Q: What does r2SCAN+U shifted to the HSE06 gap give for tetragonal TlAc2CoO6 (P4mm)?
A: The static refractive index n(0) is 2.19, the high-frequency relative permittivity is 4.81, the refractive index n (λ = 589 nm) is 2.32, the double refraction at long wavelengths is 0.017, the birefringence at 589 nm is 0.012 and the direct absorption onset at α = 1 μm⁻¹ is 2.72 eV.

Task: estimate the r2SCAN+rVV10 shifted to the HSE06 gap result for CsSnBr3 (P4/mbm).
Answer: static refractive index n(0) 2.40, high-frequency relative permittivity 5.76, refractive index n (λ = 589 nm) 2.62, double refraction at long wavelengths 0.137, birefringence at 589 nm 0.099 and direct absorption onset at α = 1 μm⁻¹ 1.07 eV